Relaxed structures from a DFT study of Co on Ga's site in Ga7AlAs8 (F-43m)

They can include metastable forms and reference structures, such as a clean host or a free molecule. Learned potentials proposed many of the starting structures, and made any amorphous part.

A periodic cell (Al8As64CoGa55, charge -1, atomic moments summing to 2.6 μB), relaxed in r2SCAN:
128
Lattice="-11.3396 0 11.3396 0 11.3396 11.3396 -11.3396 11.3396 0" pbc="T T T"
Ga -2.812 2.813 0.025
Ga -5.67 5.67 0.002
Ga -8.527 8.528 0.023
As -1.371 1.371 1.37
As -4.251 4.25 1.413
As -7.091 7.089 1.412
As -9.967 9.966 1.375
Ga -2.812 0.024 2.812
Ga -5.667 2.836 2.838
Ga -0.026 2.813 2.811
Ga -8.504 5.673 2.836
Ga -2.837 5.667 2.836
Ga -11.319 8.526 2.813
Ga -5.674 8.503 2.835
Ga -8.526 11.317 2.812
As -9.929 7.089 4.25
As -12.756 9.927 4.244
As -7.09 9.926 4.25
As -9.926 12.756 4.241
As -4.251 1.411 4.25
As -7.087 4.255 4.253
As -1.414 4.251 4.25
As -4.253 7.088 4.252
Ga -5.671 0.002 5.67
Ga -8.503 2.836 5.671
Ga -2.838 2.836 5.666
Ga -11.338 5.669 5.669
Al -5.669 5.671 5.667
Ga -0.003 5.67 5.669
Ga -14.169 8.51 5.66
Ga -8.504 8.502 5.665
Ga -2.836 8.503 5.673
Al -11.339 11.341 5.657
Ga -5.669 11.338 5.668
Ga -8.512 14.167 5.661
As -7.09 1.413 7.089
As -9.926 4.25 7.089
As -4.254 4.255 7.085
As -12.757 7.088 7.086
As -7.085 7.086 7.084
As -1.413 7.089 7.09
As -15.59 9.922 7.087
As -9.924 9.924 7.08
As -4.252 9.926 7.089
As -12.755 12.755 7.079
As -7.087 12.757 7.086
As -9.922 15.592 7.087
Ga -8.528 0.025 8.527
Ga -11.316 2.813 8.526
Ga -5.672 2.837 8.502
Ga -14.169 5.661 8.508
Ga -8.503 5.668 8.502
Ga -2.838 5.673 8.503
Ga -17.018 8.509 8.507
Ga -11.334 8.504 8.502
Ga -5.667 8.502 8.503
Ga -0.025 8.529 8.527
Ga -14.175 11.346 8.503
Ga -8.504 11.335 8.502
Ga -2.813 11.317 8.524
Ga -11.345 14.175 8.502
Ga -5.662 14.167 8.511
Ga -8.512 17.017 8.511
As -12.757 4.243 9.923
As -7.09 4.25 9.924
As -15.592 7.087 9.919
As -9.927 7.08 9.926
As -4.251 7.089 9.928
As -18.437 9.924 9.921
As -12.758 9.921 9.921
As -7.082 9.924 9.923
As -15.6 12.754 9.925
As -9.922 12.758 9.921
As -4.242 12.755 9.925
As -12.755 15.598 9.922
As -7.088 15.592 9.921
As -9.926 18.439 9.924
As -9.969 1.374 9.968
As -1.377 9.968 9.967
Ga -8.527 2.813 11.315
Al -11.341 5.655 11.34
Ga -5.67 5.668 11.336
Ga -14.176 8.503 11.344
Ga -8.504 8.503 11.333
Ga -2.814 8.526 11.317
Al -17.022 11.337 11.339
Ga -11.339 11.339 11.339
Al -5.659 11.34 11.337
Co 0.001 11.338 11.338
Ga -14.175 14.175 11.332
Ga -8.504 14.175 11.344
Al -11.338 17.019 11.336
As -9.924 4.243 12.756
As -12.755 7.081 12.754
As -7.087 7.088 12.756
As -15.597 9.923 12.755
As -9.921 9.921 12.758
As -4.244 9.927 12.754
As -18.435 12.755 12.752
As -12.758 12.757 12.757
As -7.08 12.755 12.754
As -15.589 15.591 12.756
As -9.923 15.598 12.754
As -12.753 18.434 12.751
Ga -8.509 5.661 14.168
Ga -11.344 8.502 14.175
Ga -5.66 8.51 14.168
Ga -14.176 11.334 14.175
Ga -8.504 11.346 14.175
Ga -17.018 14.17 14.167
Ga -11.333 14.175 14.174
Ga -14.168 17.018 14.168
As -9.92 7.087 15.591
As -12.756 9.923 15.596
As -7.088 9.922 15.589
As -15.591 12.76 15.59
As -9.927 12.753 15.599
As -18.428 15.591 15.593
As -12.757 15.591 15.589
As -15.594 18.424 15.593
Ga -8.508 8.51 17.017
Al -11.34 11.337 17.022
Ga -14.168 14.17 17.017
Al -17.01 17.007 17.009
As -9.922 9.923 18.436
As -12.754 12.755 18.434
As -15.594 15.591 18.427
As -18.427 18.423 18.426

A periodic cell (Al8As64CoGa55, charge -2, atomic moments summing to 1.8 μB), relaxed in r2SCAN:
128
Lattice="-11.3396 0 11.3396 0 11.3396 11.3396 -11.3396 11.3396 0" pbc="T T T"
Ga -2.803 2.805 0.035
Ga -5.665 5.665 0.007
Ga -8.514 8.518 0.027
Co -11.265 11.259 0.07
As -1.34 1.342 1.298
As -4.249 4.251 1.411
As -7.079 7.081 1.412
As -9.915 9.916 1.422
Ga -2.786 0.053 2.775
Ga -5.66 2.841 2.838
Ga -0.05 2.787 2.774
Ga -8.5 5.676 2.837
Ga -2.84 5.664 2.837
Ga -11.311 8.519 2.824
Ga -5.672 8.501 2.836
Ga -8.517 11.311 2.821
As -4.242 1.407 4.238
As -1.409 4.243 4.237
As -12.758 9.934 4.236
As -9.929 12.759 4.235
As -7.085 4.253 4.251
As -9.926 7.082 4.258
As -4.255 7.083 4.255
As -7.081 9.927 4.256
Ga -5.667 0.011 5.664
Ga -8.497 2.843 5.677
Ga -2.84 2.841 5.656
Ga -11.333 5.667 5.67
Al -5.669 5.667 5.671
Ga -0.011 5.668 5.664
Ga -14.165 8.515 5.654
Ga -8.501 8.503 5.664
Ga -2.839 8.5 5.673
Al -11.34 11.343 5.652
Ga -5.666 11.331 5.671
Ga -8.516 14.168 5.657
As -7.093 1.408 7.09
As -9.928 4.254 7.085
As -4.249 4.253 7.087
As -12.758 7.089 7.085
As -7.084 7.086 7.084
As -1.407 7.095 7.09
As -15.593 9.923 7.084
As -9.925 9.926 7.079
As -4.252 9.927 7.085
As -12.759 12.759 7.077
As -7.09 12.757 7.084
As -9.925 15.594 7.088
Ga -8.559 0.059 8.548
Ga -11.301 2.806 8.53
Ga -5.682 2.843 8.496
Ga -14.165 5.66 8.513
Ga -8.498 5.663 8.496
Ga -2.839 5.684 8.499
Ga -17.024 8.517 8.514
Ga -11.332 8.502 8.501
Ga -5.663 8.501 8.499
Ga -0.054 8.561 8.545
Ga -14.178 11.347 8.501
Ga -8.503 11.333 8.503
Ga -2.807 11.303 8.53
Ga -11.348 14.176 8.503
Ga -5.663 14.166 8.512
Ga -8.516 17.026 8.514
As -12.755 4.241 9.92
As -7.098 4.246 9.931
As -15.594 7.088 9.92
As -9.922 7.079 9.921
As -4.245 7.098 9.932
As -18.445 9.935 9.918
As -12.76 9.92 9.919
As -7.079 9.923 9.922
As -15.602 12.761 9.918
As -9.923 12.757 9.922
As -4.241 12.757 9.919
As -12.76 15.603 9.92
As -7.091 15.594 9.921
As -9.933 18.448 9.921
As -10.043 1.341 9.996
As -1.344 10.039 9.99
Ga -8.562 2.786 11.281
Al -11.341 5.653 11.334
Ga -5.67 5.67 11.327
Ga -14.179 8.501 11.346
Ga -8.502 8.502 11.332
Ga -2.788 8.563 11.283
Al -17.028 11.343 11.334
Ga -11.34 11.337 11.339
Al -5.653 11.344 11.335
Ga -14.177 14.177 11.331
Ga -8.503 14.176 11.346
Al -11.34 17.028 11.336
As -9.928 4.236 12.745
As -4.236 9.93 12.746
As -18.445 12.758 12.746
As -12.755 18.447 12.743
As -12.755 7.079 12.752
As -7.086 7.086 12.755
As -15.602 9.928 12.751
As -9.92 9.92 12.759
As -12.758 12.758 12.756
As -7.078 12.757 12.756
As -15.59 15.596 12.756
As -9.925 15.602 12.754
Ga -8.52 5.656 14.157
Ga -11.348 8.502 14.176
Ga -5.656 8.519 14.158
Ga -14.178 11.333 14.176
Ga -8.502 11.347 14.177
Ga -17.023 14.166 14.16
Ga -11.332 14.176 14.175
Ga -14.164 17.029 14.162
As -9.922 7.087 15.591
As -12.756 9.926 15.599
As -7.087 9.921 15.591
As -15.594 12.759 15.589
As -9.921 12.759 15.601
As -18.43 15.595 15.587
As -12.759 15.594 15.586
As -15.599 18.428 15.592
Ga -8.52 8.519 17.021
Al -11.34 11.343 17.024
Ga -14.165 14.166 17.016
Al -17.011 17.006 17.011
As -9.928 9.932 18.443
As -12.756 12.757 18.435
As -15.591 15.592 18.427
As -18.429 18.431 18.422

A periodic cell (Al4As32CoGa27, charge +2), relaxed in HSE06:
64
Lattice="0 11.3396 0 -11.3396 0 0 0 0 11.3396" pbc="T T T"
Ga -8.538 2.801 0.033
Al -0.011 5.669 0.007
Ga -2.815 8.524 0.017
Al -5.67 11.329 0.007
Co -0.061 11.279 0.045
As -1.319 1.364 1.319
As -9.975 10.02 1.319
As -7.075 1.418 1.413
As -4.24 4.246 1.418
As -9.922 4.266 1.412
As -7.094 7.099 1.417
As -1.414 7.091 1.412
As -4.249 9.925 1.411
Ga -8.498 0.054 2.833
Ga -11.285 2.842 2.833
Ga -5.663 2.844 2.837
Ga -8.496 5.676 2.837
Ga -2.836 5.683 2.833
Ga -5.657 8.503 2.833
Ga -0.02 8.528 2.81
Ga -2.812 11.32 2.809
As -4.235 1.412 4.231
As -1.422 4.247 4.237
As -9.928 7.104 4.23
As -7.094 9.917 4.237
As -1.416 9.925 4.245
As -9.931 1.41 4.269
As -7.088 4.251 4.252
As -4.264 7.076 4.256
Ga -5.677 0.024 5.674
Ga -8.499 2.841 5.677
Ga -2.839 2.842 5.661
Ga -11.316 5.663 5.674
Al -5.675 5.665 5.672
Ga -8.498 8.5 5.661
Ga -2.838 8.502 5.65
Al -0.011 11.329 5.667
As -7.119 1.41 7.116
As -1.414 1.418 7.071
As -9.93 4.22 7.116
As -4.257 4.249 7.084
As -7.091 7.083 7.083
As -1.425 7.098 7.088
As -9.922 9.925 7.072
As -4.242 9.915 7.088
Ga -2.837 0.053 8.493
Ga -5.681 2.841 8.497
Ga -0.034 2.8 8.537
Ga -8.5 5.66 8.496
Ga -2.842 5.674 8.491
Ga -11.287 8.502 8.493
Ga -5.666 8.498 8.491
Ga -8.54 11.306 8.537
As -4.273 1.409 9.926
As -7.121 4.22 9.928
As -1.416 4.265 9.916
As -9.931 7.067 9.927
As -4.235 7.105 9.922
As -7.074 9.925 9.916
As -1.331 10.008 9.964
As -10.082 1.258 10.081
Ga -2.833 2.84 11.282
Ga -5.677 5.663 11.312
Ga -8.499 8.507 11.282

A periodic cell (Al4As32CoGa27, charge +1, net moment 1 μB), relaxed in HSE06:
64
Lattice="0 11.3396 0 -11.3396 0 0 0 0 11.3396" pbc="T T T"
Al -0.01 5.662 0.006
Al -5.678 11.33 0.006
Co -0.018 11.322 0.01
As -7.094 1.421 1.406
As -1.409 1.387 1.408
As -9.918 4.246 1.406
As -4.249 4.248 1.416
As -7.092 7.09 1.416
As -1.419 7.085 1.414
As -9.954 9.93 1.407
As -4.255 9.921 1.415
Ga -8.514 0.02 2.819
Ga -2.832 0 2.828
Ga -11.319 2.826 2.82
Ga -5.669 2.832 2.826
Ga -8.507 5.671 2.826
Ga -2.832 5.675 2.829
Ga -5.665 8.508 2.829
Ga -0.001 8.508 2.828
As -4.253 1.412 4.249
As -1.42 4.247 4.246
As -7.089 4.25 4.243
As -9.928 7.086 4.248
As -7.093 9.92 4.247
As -9.928 1.411 4.265
As -4.265 7.075 4.256
As -1.42 9.921 4.251
Ga -5.671 0.015 5.669
Ga -8.499 2.842 5.668
Ga -2.831 2.832 5.666
Ga -11.325 5.669 5.669
Al -5.676 5.664 5.672
Ga -8.508 8.509 5.666
Ga -2.835 8.505 5.658
Al -0.009 11.331 5.673
As -7.092 1.413 7.086
As -1.41 1.421 7.089
As -9.927 4.248 7.087
As -4.249 4.25 7.085
As -7.09 7.091 7.085
As -1.422 7.091 7.088
As -9.918 9.93 7.088
As -4.249 9.918 7.088
Ga -8.521 0.029 8.518
Ga -2.824 0.02 8.51
Ga -11.311 2.818 8.518
Ga -5.673 2.84 8.495
Ga -8.5 5.668 8.495
Ga -2.831 5.67 8.503
Ga -11.319 8.516 8.509
Ga -5.669 8.509 8.504
As -4.269 1.41 9.926
As -7.092 4.248 9.921
As -1.411 4.247 9.914
As -9.929 7.071 9.926
As -4.252 7.087 9.923
As -7.093 9.929 9.914
As -1.411 9.929 9.945
As -9.971 1.369 9.965
Ga -8.522 2.818 11.306
Ga -2.822 2.825 11.316
Ga -5.672 5.667 11.319
Ga -8.515 8.518 11.316
Ga -2.831 8.51 11.335

A periodic cell (Al4As32CoGa27, charge -1, net moment 3 μB), relaxed in HSE06:
64
Lattice="0 11.3396 0 -11.3396 0 0 0 0 11.3396" pbc="T T T"
Ga -2.826 2.822 0.016
Al -0.007 5.662 0
Ga -8.517 8.514 0.017
Al -5.678 11.333 0
Co -0.017 11.323 0.013
As -7.096 1.415 1.413
As -1.396 1.401 1.39
As -9.925 4.244 1.413
As -4.254 4.257 1.417
As -7.082 7.085 1.417
As -1.41 7.099 1.408
As -9.939 9.945 1.39
As -4.241 9.93 1.407
Ga -2.822 0.032 2.818
Ga -5.673 2.832 2.826
Ga -0.021 2.822 2.821
Ga -8.508 5.667 2.826
Ga -2.83 5.684 2.824
Ga -11.307 8.518 2.818
Ga -5.657 8.51 2.824
Ga -8.518 11.318 2.821
As -9.932 1.408 4.248
As -7.089 4.251 4.249
As -1.421 4.259 4.248
As -7.081 9.919 4.249
As -1.413 9.927 4.238
As -4.259 1.417 4.253
As -9.923 7.08 4.253
As -4.26 7.08 4.256
Ga -5.675 0.003 5.669
Ga -8.512 2.828 5.663
Ga -2.83 2.831 5.667
Ga -11.337 5.665 5.669
Al -5.676 5.664 5.674
Ga -8.509 8.51 5.666
Ga -2.83 8.51 5.655
Al -0.006 11.333 5.673
As -7.09 1.418 7.087
As -1.417 1.416 7.092
As -9.922 4.25 7.087
As -4.251 4.249 7.085
As -7.091 7.089 7.085
As -1.42 7.085 7.077
As -9.924 9.922 7.092
As -4.255 9.92 7.077
Ga -8.525 0.027 8.52
Ga -11.313 2.815 8.52
Ga -5.666 2.828 8.508
Ga -8.512 5.673 8.508
Ga -2.832 5.668 8.504
Ga -5.672 8.508 8.504
Ga -0.022 8.515 8.514
Ga -2.825 11.317 8.514
As -4.251 1.407 9.928
As -7.09 4.249 9.919
As -1.417 4.244 9.918
As -9.932 7.089 9.927
As -4.259 7.081 9.92
As -7.097 9.922 9.917
As -1.395 9.945 9.937
As -9.961 1.379 9.958
Ga -8.525 2.815 11.31
Ga -5.674 5.665 11.335
Ga -2.823 8.517 11.304

A periodic cell (Al4As32CoGa27, charge -2, net moment 2 μB), relaxed in HSE06:
64
Lattice="0 11.3396 0 -11.3396 0 0 0 0 11.3396" pbc="T T T"
Ga -2.807 2.791 0.05
Al -0.014 5.666 0.011
Ga -8.549 8.532 0.05
Al -5.674 11.324 0.011
As -1.36 1.344 1.357
As -7.1 1.406 1.418
As -9.934 4.239 1.419
As -4.256 4.252 1.408
As -7.088 7.085 1.409
As -1.422 7.107 1.416
As -4.232 9.919 1.417
As -9.995 9.98 1.356
Ga -2.807 0.053 2.803
Ga -5.675 2.828 2.827
Ga -0.054 2.791 2.804
Ga -8.513 5.665 2.827
Ga -2.83 5.673 2.824
Ga -11.287 8.532 2.802
Ga -5.667 8.511 2.825
Ga -8.548 11.286 2.802
As -9.94 1.399 4.246
As -1.42 9.919 4.227
As -4.26 1.415 4.256
As -7.093 4.248 4.253
As -1.414 4.252 4.251
As -9.926 7.08 4.257
As -4.254 7.086 4.251
As -7.088 9.927 4.252
Ga -5.672 0.005 5.668
Ga -8.521 2.819 5.661
Ga -2.832 2.828 5.672
Ga -11.335 5.667 5.667
Al -5.674 5.667 5.667
Ga -8.511 8.508 5.672
Ga -2.828 8.512 5.663
Al -0.015 11.325 5.67
As -7.087 1.414 7.082
As -1.423 1.405 7.097
As -4.26 4.25 7.087
As -9.926 4.253 7.083
As -7.09 7.081 7.088
As -1.413 7.084 7.083
As -9.934 9.916 7.096
As -4.256 9.927 7.084
Ga -8.519 0.025 8.514
Ga -11.315 2.822 8.514
Ga -5.665 2.819 8.515
Ga -8.52 5.675 8.517
Ga -2.831 5.664 8.507
Ga -5.676 8.508 8.508
Ga -0.055 8.533 8.544
Ga -2.808 11.286 8.545
As -9.912 1.428 9.907
As -4.252 1.4 9.936
As -1.423 4.24 9.931
As -7.086 4.252 9.922
As -9.94 7.089 9.935
As -4.26 7.079 9.92
As -7.101 9.917 9.93
As -1.36 9.981 9.992
Co -11.275 0.065 11.272
Ga -8.518 2.822 11.31
Ga -5.672 5.669 11.331
Ga -2.808 8.533 11.281

A periodic cell (Al4As32CoGa27, charge +2, net moment 2 μB), relaxed in HSE06:
64
Lattice="0 11.3396 0 -11.3396 0 0 0 0 11.3396" pbc="T T T"
Al -0.007 5.664 0.012
Al -5.675 11.333 0.012
Co -0.012 11.328 0.01
As -7.104 1.417 1.402
As -1.407 1.381 1.407
As -9.923 4.237 1.401
As -4.254 4.239 1.413
As -7.1 7.086 1.413
As -1.424 7.088 1.414
As -9.959 9.933 1.407
As -4.252 9.915 1.414
Ga -8.511 0.015 2.823
Ga -2.829 0.012 2.833
Ga -11.324 2.829 2.823
Ga -5.673 2.832 2.825
Ga -8.507 5.666 2.825
Ga -2.827 5.68 2.829
Ga -11.328 8.511 2.833
Ga -5.66 8.513 2.829
As -4.261 1.414 4.249
As -7.092 4.248 4.241
As -1.426 4.245 4.247
As -9.926 7.079 4.249
As -4.266 7.074 4.249
As -7.095 9.914 4.247
As -1.424 9.916 4.242
As -9.935 1.405 4.257
Ga -5.667 0.016 5.673
Ga -8.499 2.841 5.665
Ga -2.826 2.835 5.673
Ga -11.324 5.673 5.673
Al -5.674 5.666 5.67
Ga -8.505 8.514 5.673
Ga -2.831 8.509 5.658
Al -0.005 11.334 5.675
As -7.094 1.416 7.084
As -1.413 1.416 7.091
As -9.924 4.246 7.084
As -4.253 4.249 7.084
As -7.091 7.087 7.084
As -1.428 7.086 7.084
As -9.924 9.927 7.092
As -4.254 9.912 7.084
Ga -8.515 0.038 8.518
Ga -2.821 0.014 8.509
Ga -11.301 2.825 8.518
Ga -5.658 2.84 8.504
Ga -8.5 5.682 8.504
Ga -2.823 5.668 8.508
Ga -11.326 8.518 8.509
Ga -5.672 8.517 8.508
As -4.266 1.399 9.926
As -7.096 4.244 9.914
As -1.41 4.239 9.915
As -9.941 7.074 9.926
As -4.257 7.084 9.915
As -7.101 9.93 9.915
As -1.407 9.933 9.946
As -9.972 1.368 9.957
Ga -8.518 2.822 11.304
Ga -2.816 2.822 11.318
Ga -5.663 5.676 11.322
Ga -8.518 8.524 11.318
Ga -2.824 8.516 11.333

A periodic cell (Al4As32CoGa27), relaxed in HSE06 with forces of up to 0.15 eV/Å left:
64
Lattice="0 11.3396 0 -11.3396 0 0 0 0 11.3396" pbc="T T T"
Al -0.018 5.657 0.012
Ga -2.83 8.51 0.015
Al -5.683 11.322 0.012
As -1.338 1.221 1.337
As -10.121 9.999 1.338
As -7.103 1.416 1.403
As -9.924 4.237 1.401
As -4.232 4.219 1.404
As -7.121 7.107 1.404
As -1.434 7.068 1.428
As -4.272 9.906 1.428
Ga -8.571 0.015 2.782
Ga -11.324 2.77 2.783
Ga -5.673 2.826 2.824
Ga -8.515 5.667 2.824
Ga -2.844 5.651 2.84
Ga -5.689 8.496 2.84
Ga -0.022 8.504 2.832
Ga -2.834 11.318 2.83
As -4.244 1.414 4.239
As -1.409 4.219 4.228
As -7.086 4.255 4.237
As -9.925 7.096 4.241
As -7.121 9.932 4.228
As -9.936 1.403 4.269
As -4.266 7.074 4.26
As -1.434 9.906 4.269
Ga -5.662 0.007 5.658
Ga -8.499 2.84 5.656
Ga -2.831 2.827 5.668
Ga -11.333 5.677 5.658
Al -5.678 5.662 5.673
Ga -8.513 8.51 5.669
Ga -2.846 8.495 5.684
Al -0.017 11.322 5.679
As -7.074 1.426 7.069
As -1.409 1.417 7.097
As -9.913 4.266 7.068
As -4.243 4.255 7.083
As -7.085 7.096 7.082
As -1.409 7.108 7.115
As -9.923 9.931 7.098
As -4.233 9.932 7.116
Ga -8.498 0.03 8.492
Ga -11.31 2.844 8.491
Ga -5.662 2.84 8.496
Ga -8.5 5.679 8.496
Ga -2.829 5.668 8.51
Ga -5.672 8.511 8.51
Ga -2.786 0.015 8.566
Ga -11.325 8.553 8.566
As -9.941 1.401 9.928
As -4.273 1.404 9.932
As -1.408 4.236 9.919
As -7.075 4.265 9.91
As -9.936 7.068 9.933
As -4.243 7.097 9.923
As -7.104 9.932 9.919
As -1.334 10.005 10.112
Co -11.272 0.066 11.276
Ga -8.5 2.839 11.304
Ga -2.786 2.768 11.322
Ga -5.663 5.677 11.329
Ga -8.572 8.555 11.323

A periodic cell (Al4As32CoGa27, net moment 2 μB), relaxed in HSE06:
64
Lattice="0 11.3396 0 -11.3396 0 0 0 0 11.3396" pbc="T T T"
Ga -2.833 2.834 0.013
Al -0.009 5.662 0.001
Ga -8.505 8.507 0.013
Al -5.678 11.331 0.001
Co -0.014 11.326 0.018
As -7.097 1.414 1.407
As -1.417 1.388 1.378
As -9.925 4.242 1.407
As -4.259 4.26 1.417
As -7.08 7.081 1.417
As -1.414 7.09 1.412
As -9.952 9.922 1.378
As -4.25 9.926 1.412
Ga -2.829 0.024 2.822
Ga -5.672 2.833 2.828
Ga -0.006 2.82 2.812
Ga -8.507 5.668 2.828
Ga -2.832 5.683 2.834
Ga -11.316 8.511 2.823
Ga -5.657 8.508 2.834
Ga -8.52 11.334 2.812
As -9.936 1.404 4.243
As -7.092 4.248 4.245
As -1.42 4.249 4.243
As -7.09 9.92 4.243
As -1.412 9.928 4.234
As -4.259 1.415 4.252
As -9.924 7.081 4.252
As -4.261 7.079 4.265
Ga -5.671 0.012 5.672
Ga -8.508 2.832 5.661
Ga -2.828 2.832 5.669
Ga -11.328 5.669 5.672
Al -5.677 5.663 5.677
Ga -8.508 8.512 5.669
Ga -2.823 8.517 5.657
Al -0.009 11.331 5.669
As -7.094 1.412 7.084
As -1.41 1.418 7.087
As -9.928 4.246 7.084
As -4.249 4.251 7.082
As -7.089 7.091 7.082
As -1.418 7.092 7.086
As -9.922 9.93 7.087
As -4.248 9.921 7.086
Ga -8.521 0.027 8.523
Ga -2.819 0.016 8.523
Ga -11.313 2.819 8.523
Ga -5.67 2.838 8.5
Ga -8.502 5.67 8.5
Ga -2.827 5.669 8.507
Ga -11.323 8.521 8.523
Ga -5.671 8.513 8.507
As -4.265 1.415 9.926
As -7.092 4.248 9.918
As -1.417 4.243 9.918
As -9.925 7.075 9.926
As -4.257 7.083 9.915
As -7.096 9.922 9.918
As -1.41 9.929 9.94
As -9.966 1.374 9.951
Ga -8.523 2.817 11.308
Ga -5.672 5.668 11.333
Ga -2.832 8.508 11.33

A periodic cell (Al4As32CoGa27, charge +2), relaxed in DD-RSH-CAM:
64
Lattice="0 11.3396 0 -11.3396 0 0 0 0 11.3396" pbc="T T T"
Ga -8.524 2.816 0
Al -0.008 5.671 0.014
Al -5.669 11.332 0.015
As -1.315 1.337 1.414
As -7.083 1.418 1.407
As -4.229 4.219 1.4
As -9.922 4.257 1.407
As -7.12 7.11 1.4
As -1.42 7.092 1.406
As -4.249 9.919 1.406
As -9.999 10.024 1.418
Ga -8.497 0.052 2.849
Ga -11.288 2.84 2.846
Ga -5.658 2.844 2.831
Ga -8.495 5.682 2.831
Ga -2.83 5.684 2.822
Ga -5.656 8.509 2.822
Ga -0.01 8.533 2.834
Ga -2.808 11.33 2.833
As -4.242 1.416 4.232
As -1.429 4.244 4.229
As -7.08 4.259 4.242
As -9.923 7.097 4.232
As -4.276 7.063 4.245
As -7.095 9.91 4.23
As -9.921 1.419 4.291
As -1.415 9.925 4.276
Ga -5.669 0.022 5.657
Al 0.001 0.001 5.689
Ga -2.82 2.838 5.67
Ga -8.476 2.864 5.685
Ga -11.319 5.671 5.658
Al -5.671 5.669 5.677
Ga -8.503 8.52 5.671
Ga -2.841 8.499 5.655
As -7.083 1.417 7.087
As -1.408 1.42 7.089
As -4.26 4.242 7.075
As -9.922 4.257 7.086
As -7.098 7.08 7.075
As -1.438 7.067 7.068
As -9.92 9.932 7.09
As -4.273 9.902 7.067
Ga -8.525 0.045 8.53
Ga -2.838 0.012 8.482
Ga -11.295 2.815 8.529
Ga -5.657 2.844 8.518
Ga -8.498 5.684 8.517
Ga -2.83 5.657 8.507
Ga -11.329 8.504 8.484
Ga -5.683 8.511 8.507
As -4.26 1.388 9.926
As -7.112 4.229 9.925
As -1.395 4.245 9.916
As -9.952 7.08 9.928
As -4.281 7.059 9.906
As -7.095 9.945 9.916
As -1.447 9.896 9.905
As -9.994 1.346 10.011
Ga -2.773 2.79 11.308
Ga -5.679 5.66 11.335
Ga -2.85 8.49 11.325
Ga -8.55 8.568 11.309
Co -0.072 11.264 11.323

A periodic cell (Al4As32CoGa27, charge +1, net moment 1 μB), relaxed in DD-RSH-CAM:
64
Lattice="0 11.3396 0 -11.3396 0 0 0 0 11.3396" pbc="T T T"
Al -0.008 5.661 0.004
Al -5.679 11.332 0.004
Co -0.016 11.324 0.01
As -7.09 1.418 1.404
As -1.439 1.423 1.437
As -9.922 4.249 1.404
As -4.253 4.253 1.416
As -7.087 7.086 1.416
As -1.413 7.083 1.408
As -9.917 9.901 1.437
As -4.257 9.927 1.409
Ga -8.507 0.013 2.825
Ga -2.836 0.006 2.833
Ga -11.326 2.833 2.826
Ga -5.67 2.832 2.825
Ga -8.507 5.67 2.825
Ga -2.83 5.679 2.826
Ga -11.334 8.503 2.833
Ga -5.662 8.51 2.826
As -7.088 4.252 4.249
As -1.42 4.252 4.25
As -9.933 1.406 4.266
As -4.259 1.413 4.254
As -9.927 7.081 4.254
As -4.267 7.073 4.26
As -7.088 9.92 4.25
As -1.413 9.927 4.253
Ga -5.671 0.013 5.669
Ga -8.503 2.837 5.667
Ga -2.83 2.832 5.667
Ga -11.327 5.668 5.669
Al -5.676 5.664 5.672
Ga -8.507 8.51 5.666
Ga -2.831 8.508 5.655
Al -0.008 11.332 5.675
As -7.089 1.411 7.084
As -1.409 1.418 7.086
As -9.929 4.251 7.084
As -4.255 4.251 7.084
As -7.088 7.085 7.084
As -1.422 7.087 7.082
As -9.921 9.931 7.086
As -4.253 9.918 7.082
Ga -8.516 0.03 8.512
Ga -2.829 0.013 8.503
Ga -11.31 2.824 8.512
Ga -5.672 2.836 8.499
Ga -8.504 5.668 8.499
Ga -2.83 5.67 8.503
Ga -11.327 8.511 8.502
Ga -5.669 8.51 8.504
As -9.943 1.398 9.938
As -4.27 1.406 9.93
As -1.409 4.25 9.917
As -7.089 4.251 9.923
As -9.934 7.071 9.93
As -4.258 7.081 9.922
As -7.09 9.931 9.917
As -1.44 9.9 9.91
Ga -8.516 2.824 11.306
Ga -2.828 2.832 11.322
Ga -5.672 5.667 11.322
Ga -8.508 8.512 11.323
Ga -2.836 8.504 11.329

A periodic cell (Al4As32CoGa27, charge -1, net moment 3 μB), relaxed in DD-RSH-CAM:
64
Lattice="0 11.3396 0 -11.3396 0 0 0 0 11.3396" pbc="T T T"
Ga -2.837 2.833 0.018
Al -0.008 5.662 0.002
Ga -8.507 8.503 0.018
Al -5.678 11.332 0.002
Co -0.017 11.323 0.013
As -7.092 1.414 1.412
As -1.421 1.43 1.416
As -9.926 4.248 1.412
As -4.259 4.263 1.421
As -7.077 7.081 1.421
As -1.409 7.098 1.406
As -9.91 9.919 1.416
As -4.243 9.931 1.406
Ga -2.832 0.034 2.828
Ga -5.673 2.833 2.828
Ga -0.023 2.832 2.832
Ga -8.507 5.666 2.828
Ga -2.83 5.685 2.825
Ga -11.305 8.509 2.828
Ga -5.655 8.509 2.825
Ga -8.508 11.317 2.832
As -1.411 9.929 4.239
As -9.934 1.406 4.252
As -4.264 1.421 4.259
As -7.085 4.255 4.252
As -1.425 4.264 4.253
As -9.919 7.075 4.259
As -4.263 7.077 4.26
As -7.076 9.915 4.253
Ga -5.675 0.002 5.67
Ga -8.511 2.829 5.661
Ga -2.831 2.832 5.667
Ga -11.338 5.664 5.67
Al -5.677 5.663 5.674
Ga -8.508 8.508 5.667
Ga -2.83 8.509 5.653
Al -0.007 11.332 5.673
As -7.086 1.423 7.083
As -1.416 1.414 7.088
As -9.918 4.254 7.083
As -4.254 4.253 7.082
As -7.087 7.086 7.082
As -1.424 7.08 7.072
As -9.925 9.924 7.088
As -4.26 9.916 7.072
Ga -8.515 0.026 8.51
Ga -11.314 2.825 8.51
Ga -5.665 2.829 8.508
Ga -8.511 5.675 8.507
Ga -2.833 5.668 8.502
Ga -5.672 8.507 8.502
Ga -0.024 8.504 8.503
Ga -2.836 11.316 8.504
As -9.934 1.405 9.931
As -4.256 1.405 9.93
As -1.416 4.248 9.919
As -7.086 4.254 9.915
As -9.935 7.084 9.93
As -4.264 7.076 9.915
As -7.092 9.923 9.919
As -1.421 9.919 9.908
Ga -8.515 2.825 11.311
Ga -5.675 5.665 11.335
Ga -2.832 8.508 11.302
